{"formula": "Ca₄Au", "sg": "Pm3̄m, #221", "xc": "MACE-MPA-0 (machine-learned potential)", "formation energy [eV per atom]": -0.3}